Relaxed structures from a DFT study of a Ga dangling bond (backed by three As) near the interface of Al2O3 on In0.5Ga0.5As(110)

They can include metastable forms and reference structures, such as a clean host or a free molecule. Learned potentials proposed many of the starting structures, and made any amorphous part.

A reaction's end (Al60As54FGa30H4In24O90, net moment 1 μB), relaxed in r2SCAN:
263
Lattice="11.849 0 0 0 12.4576 0 0.4713 -0.3127 30.4117" pbc="T T T"
As 1.676 4.24 0.203
As 1.577 8.394 0.22
As 7.34 8.418 0.221
As 1.639 0.13 0.311
As 7.599 4.383 0.431
Ga 9.115 2.344 0.626
Ga 8.817 6.545 0.625
Ga 8.895 10.247 0.627
As 7.815 0.075 0.715
Ga 2.826 2.202 0.924
Ga 2.769 6.356 0.91
Ga 2.724 10.462 0.883
H 8.701 0.164 1.941
In 0.192 4.247 2.436
In 0.118 0.068 2.467
In 6.053 4.272 2.546
As 10.373 6.31 2.534
In 0.169 8.363 2.482
In 6.065 8.388 2.517
In 5.965 0.036 2.596
As 4.407 10.416 2.642
As 10.387 10.4 2.588
As 4.487 2.181 2.684
As 10.442 2.191 2.709
As 4.443 6.328 2.675
As 1.683 0.059 4.617
As 1.699 4.235 4.617
As 7.642 4.219 4.638
Ga 9.017 6.288 4.642
As 1.694 8.356 4.632
As 7.64 8.361 4.616
As 7.614 0.063 4.663
Ga 3.052 2.145 4.723
Ga 9.01 2.14 4.724
Ga 3.072 6.298 4.733
Ga 3.042 10.443 4.712
Ga 8.995 10.445 4.652
In 0.111 0.049 6.712
In 0.105 4.189 6.706
In 6.048 4.19 6.733
As 10.356 6.263 6.724
In 6.048 8.343 6.711
In 11.937 8.347 6.703
As 4.447 10.42 6.731
As 10.356 10.432 6.713
In 6.043 0.046 6.763
As 4.435 2.119 6.774
As 10.358 2.115 6.789
As 4.451 6.268 6.762
As 1.705 0.023 8.793
As 7.633 0.03 8.843
Ga 3.06 2.107 8.843
As 1.692 4.177 8.8
As 7.635 4.168 8.825
Ga 9.003 6.244 8.813
Ga 3.054 6.253 8.801
As 1.691 8.33 8.778
As 7.651 8.325 8.787
Ga 3.067 10.401 8.78
Ga 8.998 10.415 8.784
Ga 9.004 2.099 8.856
As 4.446 6.222 10.831
As 4.469 10.375 10.8
As 10.348 10.39 10.846
In 6.026 0.018 10.921
In 11.963 0.007 10.88
As 4.426 2.08 10.918
As 10.356 2.082 10.926
In 6.038 4.147 10.911
In 11.968 4.144 10.906
As 10.369 6.223 10.893
In 6.046 8.288 10.861
In 11.959 8.315 10.876
As 1.751 -0.053 12.934
Ga 3.098 6.21 12.883
As 1.747 8.294 12.919
Ga 3.149 10.357 12.865
Ga 8.905 10.389 12.858
As 7.578 0.021 13.024
Ga 3.105 2.038 13.026
Ga 8.969 2.065 12.988
As 1.758 4.125 12.961
As 7.598 4.147 13.025
Ga 8.991 6.206 12.966
As 7.609 8.264 12.959
In 11.842 -0.1 14.87
As 10.254 10.306 14.867
As 4.573 10.409 14.871
As 10.446 2.061 14.979
In 12.034 4.112 15.046
As 4.368 6.182 14.987
As 10.436 6.191 14.998
In 5.995 8.231 15.043
In 11.945 8.35 14.963
In 5.989 4.104 15.134
As 4.446 2.01 15.162
In 6.229 0.008 15.322
Ga 2.604 6.452 16.698
Ga 3.035 10.327 16.742
As 1.596 -0.098 16.923
Ga 8.912 10.263 16.938
Ga 2.792 2.016 17.022
As 7.913 3.84 16.979
Ga 9.019 6.024 17.001
As 7.568 8.059 17.163
As 1.398 8.497 17.165
Ga 9.577 1.776 17.291
As 1.494 4.248 17.323
As 7.807 -0.014 17.455
H 4.014 10.475 17.98
H 7.166 3.997 18.288
O 3.582 6.597 18.332
O 10.326 9.948 18.29
O 10.812 2.772 18.445
O 9.977 5.502 18.848
O 3.403 1.403 18.89
O 10.465 0.434 19.046
O 4.981 4.014 19.127
Al 11.34 4.391 19.081
Al 10.982 11.296 19.215
Al 2.105 0.093 19.284
Al 3.789 5.231 19.396
Al 3.86 7.794 19.589
Al 7.036 8.395 19.61
O 5.157 8.976 19.569
Al 9.74 9.05 19.724
O 8.051 9.821 19.686
O 0.793 11.129 19.73
O 8.757 7.609 19.865
Al 11.17 1.771 19.957
Al 4.028 2.629 19.987
O 6.272 11.505 20.062
O 2.776 4.026 20.225
Al 8.999 5.976 20.244
O 1.11 1.313 20.266
Al 4.853 10.564 20.32
O 3.196 11.232 20.253
O 5.942 2.239 20.394
Al 6.247 3.956 20.379
O 0.71 5.649 20.409
O 2.296 8.315 20.36
O 7.348 5.332 20.532
O 4.521 6.442 20.525
Al 1.883 10.059 20.544
Al 6.32 0.617 20.747
O 10.946 3.553 20.728
O 11.277 8.48 20.675
O 10.073 10.688 20.775
Al 8.102 11.139 20.773
Al 0.786 7.339 20.9
O 8.049 0.463 21.108
O 6.691 7.889 21.384
Al 1.656 4.552 21.486
Al 5.941 6.257 21.602
O 10.677 1.135 21.69
O 3.555 2.087 21.671
Al 1.865 1.722 21.795
O 5.443 4.432 21.903
O 9.825 5.878 21.862
Al 11.172 9.892 21.991
O 5.247 0.352 22.068
O 4.976 10.127 22.092
Al 9.017 1.345 22.229
Al 10.207 4.143 22.23
O 1.182 9.907 22.16
O 7.766 10.413 22.399
O 1.142 3.137 22.517
Al 6.448 9.196 22.541
O 8.744 3.08 22.59
O 2.623 5.377 22.705
O 0.567 7.021 22.71
O 1.42 0.435 22.956
Al 4.828 1.909 22.994
Al 10.625 7.096 22.995
Al 11.472 0.361 23.063
O 5.201 6.521 23.172
O 10.42 8.823 23.199
Al 4.761 11.546 23.23
Al 4.321 4.957 23.326
O 11.043 11.182 23.319
O 8.941 0.375 23.71
O 11.133 4.323 23.704
Al 1.968 9.596 23.718
O 2.891 8.111 23.822
O 6.453 1.9 23.885
Al 1.961 6.55 23.908
Al 7.965 11.324 23.949
O 4.275 3.351 24.045
Al 7.601 3.232 24.095
O 3.211 10.828 24.125
O 4.095 0.67 24.152
O 6.119 8.679 24.175
O 6.265 11.623 24.177
Al 0.465 2.927 24.289
O 11.181 1.492 24.375
Al 4.522 7.572 24.4
Al 2.352 0.5 24.485
O 6.935 4.698 24.611
O 10.115 6.635 24.608
Al 10.728 9.986 24.628
O 3.588 5.953 24.902
O 0.688 9.592 24.912
O 2.06 2.175 24.952
O 8.89 10.225 24.964
Al 9.495 1.217 25.236
Al 11.226 5.266 25.25
Al 6.003 0.593 25.281
O 8.825 2.865 25.337
O 0.906 6.319 25.383
Al 3.693 2.724 25.58
O 12.071 3.771 25.842
Al 6.553 8.429 25.882
O 2.078 -0.262 26.034
O 7.721 0.417 25.963
Al 3.343 10.96 25.97
O 7.516 6.933 26.057
Al 9.266 6.949 26.138
O 4.847 8.033 26.134
Al 6.849 5.23 26.249
O 5.02 1.747 26.339
O 4.953 11.42 26.282
O 10.8 10.274 26.439
Al 3.78 5.524 26.628
O 2.97 3.916 26.734
O 2.582 9.573 26.748
O 10.208 5.588 26.756
Al 0.723 9.815 26.757
Al 8.957 10.025 26.779
O 10.061 1.363 26.893
O 7.125 9.74 26.899
O 5.367 5.262 27.047
Al 1.194 6.713 27.132
Al 8.996 2.99 27.152
Al 1.296 3.58 27.226
O 9.448 8.297 27.249
O 7.756 4.272 27.454
O 2.909 6.863 27.453
Al 3.78 8.461 27.521
O 12.162 8.168 27.575
Al 7.949 0.302 27.739
Al 5.772 10.693 27.672
Al 1.769 0.233 27.841
O 0.951 1.91 27.822
O 0.681 11.23 27.938
O 9.05 11.381 27.941
O 0.735 5.183 27.953
Al 4.97 1.157 28.088
O 3.417 0.461 28.232
O 6.295 -0.169 28.289
Al 11.079 1.747 28.295
O 8.012 1.969 28.275
O 10.41 3.436 28.304
Al 10.845 5.135 28.35
O 4.751 9.54 28.453
Al 10.657 8.174 28.589
Al 10.809 11.309 28.556
Al 6.915 3.311 28.812
O 5.404 2.535 29.031
O 10.932 0.4 29.326
O 10.471 6.543 29.342
O 10.571 9.729 29.433
F 5.052 6.872 29.48
H 5.835 7.371 29.711

A reaction's end (Al60As54FGa30H4In24O90, net moment 1 μB), relaxed in r2SCAN:
263
Lattice="11.849 0 0 0 12.4576 0 0.4713 -0.3127 30.4117" pbc="T T T"
As 1.656 4.232 0.163
As 1.548 8.402 0.178
As 1.634 0.159 0.295
As 7.596 4.358 0.422
Ga 9.153 2.356 0.624
Ga 2.949 6.364 0.568
Ga 8.915 6.423 0.635
As 7.535 8.433 0.604
Ga 9.032 10.38 0.635
As 7.819 0.103 0.702
Ga 2.674 10.46 0.815
Ga 2.829 2.232 0.876
H 8.667 0.228 1.954
In 0.245 4.239 2.402
In 0.22 8.361 2.447
In 0.141 0.096 2.465
In 5.954 0.04 2.59
In 6.046 4.299 2.552
As 4.343 6.269 2.623
As 10.421 6.303 2.559
As 10.442 10.412 2.622
As 4.347 10.457 2.607
As 4.487 2.192 2.655
As 10.456 2.21 2.716
In 5.862 8.351 2.67
As 1.686 0.076 4.623
As 1.697 4.223 4.618
As 7.639 4.219 4.636
Ga 9.013 6.282 4.642
As 1.698 8.354 4.626
As 7.634 8.362 4.609
Ga 8.986 10.456 4.647
As 7.605 0.067 4.656
Ga 9.008 2.142 4.715
Ga 3.069 2.151 4.712
Ga 3.064 6.283 4.714
Ga 3.025 10.454 4.707
In 0.105 0.052 6.71
In 6.047 4.196 6.734
In 11.948 4.184 6.699
As 4.446 6.268 6.748
As 10.355 6.265 6.721
In 6.051 8.34 6.721
In 11.939 8.349 6.693
As 4.447 10.418 6.721
As 10.351 10.431 6.707
In 6.041 0.045 6.763
As 4.44 2.121 6.77
As 10.348 2.115 6.787
As 1.703 0.021 8.789
As 7.632 0.027 8.842
Ga 3.059 2.107 8.836
As 1.689 4.177 8.793
As 7.635 4.169 8.825
Ga 9.004 6.243 8.813
Ga 3.055 6.253 8.79
As 1.69 8.33 8.771
As 7.653 8.324 8.793
Ga 3.067 10.4 8.771
Ga 8.999 10.415 8.784
Ga 9 2.098 8.856
As 4.443 6.22 10.827
As 4.466 10.373 10.796
As 10.349 10.388 10.846
In 6.024 0.016 10.92
In 11.964 0.005 10.879
As 4.424 2.078 10.913
As 10.356 2.08 10.923
In 6.036 4.146 10.909
In 11.97 4.142 10.903
As 10.371 6.221 10.892
In 6.042 8.287 10.864
In 11.961 8.313 10.872
As 1.75 -0.055 12.935
Ga 3.098 6.207 12.882
As 1.747 8.292 12.918
Ga 3.149 10.354 12.864
Ga 8.906 10.386 12.859
As 7.578 0.018 13.022
Ga 3.105 2.035 13.024
Ga 8.969 2.062 12.985
As 1.758 4.122 12.96
As 7.598 4.143 13.023
Ga 8.992 6.203 12.965
As 7.61 8.261 12.96
In 11.842 -0.105 14.874
As 10.253 10.302 14.871
As 4.575 10.404 14.869
As 10.445 2.058 14.977
In 12.034 4.108 15.045
As 4.369 6.178 14.988
As 10.436 6.187 14.998
In 5.996 8.226 15.046
In 11.946 8.346 14.964
In 5.989 4.1 15.132
As 4.447 2.005 15.161
In 6.231 0.004 15.322
Ga 2.605 6.446 16.701
Ga 3.038 10.322 16.743
As 1.6 -0.104 16.924
Ga 8.914 10.258 16.945
Ga 2.795 2.01 17.023
As 7.911 3.838 16.98
Ga 9.019 6.02 17.003
As 7.568 8.055 17.168
As 1.4 8.493 17.166
Ga 9.572 1.776 17.288
As 1.494 4.242 17.322
As 7.807 -0.018 17.457
H 4.018 10.469 17.98
H 7.164 3.995 18.288
O 3.58 6.591 18.338
O 10.324 9.94 18.3
O 10.812 2.764 18.444
O 3.406 1.396 18.891
O 9.976 5.495 18.85
O 10.465 0.425 19.053
O 4.981 4.009 19.13
Al 11.341 4.384 19.078
Al 10.981 11.289 19.225
Al 2.107 0.086 19.286
Al 3.79 5.226 19.403
Al 3.858 7.788 19.596
Al 7.035 8.386 19.618
O 5.156 8.968 19.574
Al 9.738 9.041 19.734
O 8.05 9.812 19.697
O 0.793 11.122 19.736
O 8.755 7.599 19.87
Al 11.176 1.763 19.956
Al 4.029 2.623 19.988
O 6.273 11.496 20.066
O 2.774 4.018 20.224
Al 8.999 5.967 20.248
O 1.116 1.306 20.267
Al 4.854 10.557 20.322
O 3.197 11.225 20.257
O 5.945 2.233 20.394
Al 6.246 3.95 20.384
O 0.711 5.646 20.408
O 2.293 8.311 20.366
O 7.348 5.324 20.538
O 4.52 6.437 20.532
Al 1.883 10.055 20.554
Al 6.322 0.61 20.748
O 10.956 3.545 20.727
O 11.271 8.472 20.689
O 10.072 10.682 20.787
Al 8.101 11.128 20.785
Al 0.785 7.333 20.905
O 8.051 0.453 21.11
O 6.689 7.881 21.393
Al 1.652 4.544 21.484
Al 5.939 6.249 21.612
O 10.688 1.124 21.692
O 3.558 2.085 21.674
Al 1.869 1.717 21.797
O 5.437 4.425 21.905
O 9.829 5.869 21.863
Al 11.17 9.887 22.005
O 5.249 0.347 22.068
O 4.976 10.121 22.094
Al 9.027 1.331 22.225
Al 10.215 4.134 22.229
O 1.179 9.903 22.169
O 7.768 10.402 22.412
O 1.143 3.13 22.519
O 8.756 3.065 22.58
Al 6.445 9.189 22.55
O 2.618 5.37 22.703
O 0.566 7.016 22.713
O 1.429 0.43 22.96
Al 4.832 1.906 22.996
Al 10.625 7.094 22.997
Al 11.483 0.356 23.068
O 5.194 6.511 23.182
O 10.422 8.822 23.219
Al 4.759 11.54 23.229
Al 4.311 4.949 23.328
O 11.048 11.18 23.335
O 8.946 0.366 23.709
O 11.135 4.311 23.707
Al 1.962 9.591 23.728
O 2.883 8.105 23.831
O 6.458 1.897 23.883
Al 1.957 6.539 23.911
Al 7.964 11.32 23.96
Al 7.618 3.222 24.079
O 4.284 3.347 24.052
O 3.21 10.819 24.125
O 4.103 0.662 24.154
O 6.107 8.672 24.183
O 6.264 11.616 24.177
Al 0.472 2.921 24.297
O 11.188 1.485 24.381
Al 4.51 7.558 24.41
Al 2.36 0.502 24.49
O 6.994 4.712 24.57
O 10.114 6.627 24.607
Al 10.73 9.993 24.649
O 3.571 5.942 24.908
O 0.679 9.591 24.929
O 2.071 2.177 24.952
O 8.899 10.224 24.981
Al 9.501 1.209 25.233
Al 11.224 5.255 25.249
Al 6 0.59 25.275
O 8.829 2.852 25.333
O 0.896 6.312 25.377
Al 3.699 2.733 25.593
O 12.075 3.765 25.851
Al 6.542 8.412 25.885
O 2.083 -0.265 26.034
O 7.715 0.404 25.955
Al 3.344 10.957 25.968
O 7.521 6.93 26.056
Al 9.269 6.944 26.135
O 4.845 8.006 26.145
Al 6.871 5.218 26.211
O 5.022 1.739 26.341
O 4.956 11.399 26.281
O 10.801 10.299 26.486
Al 3.783 5.516 26.645
O 2.965 3.91 26.749
O 2.595 9.56 26.741
O 10.206 5.584 26.754
Al 0.746 9.802 26.766
Al 8.935 10.011 26.789
O 10.05 1.343 26.894
O 7.116 9.715 26.911
O 5.377 5.201 26.974
Al 8.992 2.978 27.147
Al 1.192 6.701 27.121
Al 1.295 3.57 27.246
O 9.448 8.289 27.258
O 7.766 4.276 27.441
O 2.9 6.859 27.442
Al 3.778 8.445 27.531
O 12.16 8.157 27.56
Al 7.94 0.3 27.732
Al 5.762 10.681 27.678
O 0.947 1.891 27.814
Al 1.777 0.223 27.856
O 0.721 11.203 27.941
O 9.017 11.366 27.943
O 0.727 5.184 27.953
Al 4.974 1.149 28.09
O 3.431 0.436 28.229
O 6.291 -0.181 28.29
Al 11.078 1.727 28.294
O 7.99 1.971 28.26
O 10.408 3.421 28.295
Al 10.842 5.119 28.339
O 4.761 9.511 28.465
Al 10.814 11.285 28.456
Al 10.675 8.165 28.588
Al 6.894 3.327 28.787
O 5.399 2.529 29.033
O 10.931 0.35 29.281
O 10.452 6.529 29.338
O 10.566 9.732 29.409
F 4.667 6.229 29.664
H 7.274 8.09 29.697

A reaction's end (Al60As54FGa30H4In24O90, net moment 1 μB), relaxed in r2SCAN:
263
Lattice="11.849 0 0 0 12.4576 0 0.4713 -0.3127 30.4117" pbc="T T T"
As 1.686 8.333 0.147
As 1.693 4.181 0.152
As 7.347 8.413 0.157
As 1.678 0.084 0.288
As 7.673 4.356 0.524
Ga 3.027 6.262 0.612
As 7.847 0.042 0.723
Ga 9.172 2.307 0.681
Ga 8.832 6.576 0.656
Ga 8.91 10.189 0.689
Ga 2.779 10.407 0.831
Ga 2.844 2.17 0.892
H 8.736 0.154 1.945
In 0.242 4.228 2.386
In 0.261 8.322 2.402
In 0.163 0.033 2.456
As 10.426 6.296 2.523
In 6.076 8.338 2.452
In 5.989 0.013 2.595
In 6.063 4.261 2.591
As 4.447 6.295 2.623
As 4.439 10.387 2.618
As 10.458 10.358 2.592
As 4.504 2.156 2.663
As 10.508 2.164 2.738
As 1.723 0.036 4.605
As 1.728 4.22 4.588
Ga 9.052 6.278 4.626
As 1.727 8.337 4.598
As 7.659 8.339 4.569
Ga 9.033 10.411 4.636
As 7.65 0.035 4.654
Ga 3.078 2.129 4.704
Ga 9.041 2.114 4.726
As 7.684 4.198 4.65
Ga 3.106 6.281 4.682
Ga 3.078 10.418 4.688
In 0.138 0.03 6.691
In 6.07 0.029 6.746
In 0.133 4.176 6.676
In 6.074 4.18 6.729
As 4.473 6.254 6.73
As 10.384 6.251 6.714
In 0.119 8.333 6.669
In 6.08 8.323 6.674
As 4.478 10.402 6.715
As 10.381 10.415 6.705
As 4.463 2.106 6.759
As 10.389 2.1 6.789
As 1.728 0.013 8.779
As 7.654 0.022 8.833
Ga 3.082 2.099 8.824
Ga 9.027 2.091 8.847
As 1.714 4.17 8.78
As 7.659 4.161 8.823
Ga 3.08 6.246 8.771
Ga 9.026 6.238 8.8
As 1.714 8.322 8.755
As 7.671 8.316 8.765
Ga 3.092 10.391 8.76
Ga 9.019 10.406 8.771
As 4.462 6.221 10.814
In 6.064 8.285 10.837
As 4.486 10.372 10.79
As 10.365 10.386 10.837
In 6.043 0.016 10.906
In 11.981 0.002 10.863
As 4.441 2.078 10.909
As 10.376 2.079 10.919
In 6.053 4.145 10.899
In 11.988 4.141 10.885
As 10.388 6.221 10.885
In 11.979 8.312 10.851
Ga 8.918 10.392 12.845
As 1.763 -0.05 12.926
Ga 3.111 6.214 12.863
As 1.758 8.299 12.906
As 7.621 8.266 12.945
Ga 3.163 10.36 12.853
As 7.59 0.026 13.016
Ga 3.116 2.04 13.015
Ga 8.982 2.07 12.973
As 1.771 4.129 12.951
As 7.61 4.15 13.018
Ga 9.005 6.21 12.954
In 11.851 -0.093 14.859
As 10.263 10.313 14.859
As 4.578 10.417 14.867
As 10.46 2.074 14.965
In 12.05 4.124 15.037
As 4.374 6.188 14.974
As 10.447 6.2 14.994
In 6.001 8.238 15.025
In 11.958 8.359 14.951
In 5.987 4.106 15.115
As 4.446 2.011 15.163
In 6.239 0.014 15.313
Ga 2.61 6.459 16.684
Ga 3.045 10.338 16.743
As 1.589 -0.096 16.929
Ga 8.921 10.279 16.926
Ga 2.786 2.017 17.022
As 7.907 3.865 16.971
Ga 9.025 6.045 16.991
As 7.571 8.075 17.152
As 1.407 8.505 17.161
Ga 9.551 1.822 17.254
As 1.496 4.253 17.333
As 7.816 0.003 17.451
H 4.024 10.493 17.981
H 7.175 3.992 18.293
O 3.591 6.598 18.32
O 10.326 9.954 18.287
O 10.794 2.769 18.447
O 9.976 5.516 18.849
O 3.383 1.405 18.906
O 10.43 0.429 19.088
O 4.976 4.006 19.139
Al 11.32 4.385 19.081
Al 10.975 11.303 19.215
Al 2.083 0.102 19.293
Al 3.779 5.226 19.379
Al 3.853 7.792 19.581
Al 7.032 8.406 19.596
O 5.148 8.976 19.57
Al 9.732 9.058 19.717
O 8.043 9.833 19.679
O 0.783 11.134 19.741
O 8.751 7.617 19.865
Al 11.126 1.776 19.971
Al 4.011 2.627 20.001
O 6.259 11.509 20.068
O 2.778 4.034 20.245
Al 8.993 5.982 20.241
O 1.073 1.32 20.276
Al 4.843 10.562 20.323
O 3.187 11.23 20.26
O 5.916 2.24 20.43
Al 6.241 3.954 20.391
O 0.707 5.646 20.43
O 2.29 8.31 20.36
O 7.34 5.335 20.524
O 4.506 6.435 20.52
Al 1.876 10.056 20.541
O 10.886 3.564 20.734
O 11.275 8.486 20.666
Al 6.296 0.614 20.767
O 10.061 10.687 20.773
Al 8.101 11.153 20.765
Al 0.777 7.342 20.89
O 8.022 0.475 21.138
O 6.688 7.896 21.373
Al 1.665 4.564 21.505
Al 5.932 6.268 21.582
O 10.628 1.176 21.721
O 3.521 2.077 21.68
Al 1.826 1.731 21.802
O 5.466 4.44 21.929
O 9.8 5.887 21.876
Al 11.169 9.897 21.98
O 5.215 0.342 22.081
O 4.97 10.119 22.101
Al 10.171 4.149 22.249
O 1.181 9.903 22.161
Al 8.965 1.38 22.264
O 7.757 10.421 22.39
O 1.118 3.155 22.527
Al 6.451 9.196 22.536
O 8.685 3.118 22.649
O 2.631 5.382 22.738
O 0.555 7.026 22.71
O 1.371 0.448 22.966
Al 4.795 1.894 22.998
Al 10.611 7.099 22.999
Al 11.419 0.378 23.08
O 5.209 6.538 23.159
O 10.404 8.824 23.182
Al 4.747 11.535 23.244
Al 4.348 4.958 23.345
O 11.018 11.187 23.307
O 8.917 0.392 23.737
O 11.101 4.328 23.726
Al 1.968 9.593 23.719
O 2.893 8.101 23.842
O 6.423 1.892 23.896
Al 1.934 6.567 23.891
Al 7.955 11.323 23.938
O 4.241 3.338 24.033
O 3.209 10.822 24.131
O 4.057 0.676 24.173
Al 7.513 3.254 24.163
O 6.139 8.676 24.179
O 6.258 11.628 24.185
Al 0.442 2.935 24.303
O 11.143 1.514 24.395
Al 4.541 7.584 24.394
Al 2.307 0.498 24.487
O 10.108 6.651 24.624
Al 10.71 9.981 24.606
O 6.713 4.631 24.796
O 3.676 5.935 24.922
O 0.678 9.584 24.893
O 2.03 2.173 24.96
O 8.861 10.214 24.954
Al 5.997 0.584 25.304
Al 9.456 1.248 25.264
Al 11.22 5.269 25.266
O 8.764 2.905 25.387
O 0.917 6.322 25.381
Al 3.672 2.68 25.559
O 12.088 3.79 25.855
Al 6.555 8.45 25.894
O 2.042 -0.263 26.035
O 7.711 0.439 25.997
Al 3.33 10.992 25.978
O 7.501 6.92 26.104
O 4.846 8.047 26.136
Al 9.268 6.965 26.16
O 5.023 1.762 26.347
O 4.951 11.427 26.289
Al 6.843 5.25 26.39
O 10.783 10.267 26.389
Al 3.708 5.538 26.621
O 3.001 3.909 26.734
O 2.558 9.6 26.737
Al 0.69 9.838 26.738
O 10.184 5.582 26.767
Al 8.969 10.04 26.775
O 10.046 1.4 26.91
O 7.128 9.757 26.908
Al 1.166 6.742 27.136
Al 8.969 2.998 27.206
Al 1.306 3.584 27.254
O 5.321 5.459 27.281
O 9.437 8.311 27.262
O 2.888 6.887 27.427
Al 3.743 8.5 27.505
O 7.685 4.257 27.569
O 12.137 8.191 27.558
Al 5.766 10.693 27.686
Al 7.951 0.29 27.773
O 0.94 1.913 27.818
Al 1.746 0.231 27.873
O 0.736 5.203 27.945
O 0.639 11.239 27.932
O 9.074 11.387 27.948
Al 4.967 1.16 28.094
O 3.412 0.466 28.19
O 6.288 -0.17 28.302
Al 11.073 1.768 28.311
O 8.036 1.943 28.34
O 10.398 3.456 28.323
H 5.238 5.624 28.303
Al 10.85 5.148 28.368
O 4.739 9.534 28.448
Al 10.651 8.191 28.609
Al 10.807 11.325 28.636
Al 6.966 3.23 28.986
O 5.409 2.527 29.051
O 10.493 6.558 29.342
O 10.946 0.431 29.356
O 10.591 9.735 29.457
F 4.828 5.928 29.619
